Calculations on W4SeS7 in Cm (-2.4% biaxial strain in the (100) plane) with PBE+D3(BJ) (remark: doubtful) yield a mean electron effective mass of 0.43 m_e.
With r²SCAN, we obtain for orthorhombic Co2RuPdSi8 in Pmm2, orthorhombic a volume of 13.8 Å³/atom.